Computed values

compound, space group, method, remark, result
CrRu4Ga3 intermetallic, #139, r²SCAN, -, elastic tensor component C11 370 GPa; elastic tensor component C12 122 GPa; elastic tensor component C13 169 GPa; elastic tensor component C33 331 GPa; elastic tensor component C44 126 GPa; elastic tensor component C66 86.4 GPa
calcium yttrium magnesium oxide CaY2MgO, #123, r²SCAN, -, Ca-site V_zz 0.31 ×10²¹ V/m²; asymmetry parameter η of the Ca EFG tensor 0.00; modulus of the calcium nuclear quadrupole coupling e²Qq/h 0.311 MHz; frequency of the uppermost Ca NQR line 0.067 MHz; Y-site V_zz -3.22 ×10²¹ V/m²; asymmetry parameter η of the Y EFG tensor 0.65
PdBr2, C2/c, r2SCAN+rVV10, -, elastic tensor component C44 4.7 GPa; elastic tensor component C55 11.4 GPa; elastic tensor component C66 2.9 GPa; elastic tensor component C15 0.2 GPa; elastic tensor component C25 -3.1 GPa; elastic tensor component C35 3.2 GPa
Cu3GeSe2S2, #42, r²SCAN, -, lightness (L*) 55; color coordinate a* 2; b* 3; metric chroma C*_ab 3
La2InGa, P4/mmm, r²SCAN, -, atomic volume 29 Å^3/atom
D-type Er2Si2O7, -, r²SCAN, 4f levels left out, calculated band gap E_g 5.6 eV
thorium platinum arsenide ThPtAs, #156, r²SCAN, -, distance between the nearest platinum and arsenic atoms 2.52 Å; distance between the nearest thorium and platinum atoms 3.07 Å
Ca2GeS3, Immm, r²SCAN, -, modulus of the germanium nuclear quadrupole coupling e²Qq/h 4.32 MHz; frequency of the uppermost Ge NQR line 0.698 MHz
Hf2CoRhSb2, Pm, r²SCAN, -, calculated band gap E_g 0.9 eV
sodium bismuth manganese sulfide Na4Bi3MnS8, #166, r²SCAN, -, saturation magnetic polarisation J_s 0.13 T; P(E_F) 100 %
sodium tin phosphide NaSnP, #186, r2SCAN+rVV10, -, number of 5s electrons per tin atom in filled states 1.6; occupied Sn 5s band center relative to the valence band maximum -6.70 eV; number of 5p electrons per tin atom in filled states 2.4; number of 3p electrons per phosphorus atom in filled states 3.9; occupied P 3p band center relative to the valence band maximum -2.79 eV
Y(OH)3, #148, HSE, -, calculated band gap E_g 6.7 eV
CuAg8Zn2 intermetallic, #12, r²SCAN, -, maximum ρλ over the transport axes 10.5 ×10⁻¹⁶ Ω m²
PuRu2SiC, #63, r²SCAN, -, maximum ρλ over the transport axes 25.4 ×10⁻¹⁶ Ω m²
Sc3Ru2RhSn3, P-62m, r²SCAN, -, electronic density of states N(E_F) with SO coupling 0.76 per eV per atom
manganese iron boride MnFeB2, #31, r²SCAN, -, B_0 226 GPa